SmCd₂, (10-10) slab, about 9 Å thick, with Li for the outermost Cd by PBEsol => average nearest-neighbor distance ⟨dNN⟩ 3.036 Å, vertical distance between the top and bottom atoms 7.578 Å, distance from a substituted site to the nearest host atom in the film 2.942 Å
orthorhombic H₂HgNCl (Pmma, No. 51) by LDA (remark: doubtful: it includes the strain energy of another functional's geometry) => formation energy per atom -0.56 eV/atom
MoOBr4 (I4), Cl substituting for O, 1 in 5 by rVV10 => energy of substitution 2.12 eV
Hf6Sn2Ge, (10-10) film, about 13 Å thick (on the ordered crystal's own axes), with Pb for the outermost Sn by r²SCAN => calculated VBM–CBM gap 0.00 eV